Calculated properties

Calculations on triclinic W2O3I2Br2 (P1) with r2SCAN+rVV10 yield an E_mix (ref. W2O3I4 and W2O3Br4, both C2/m) of -2.033 meV atom⁻¹.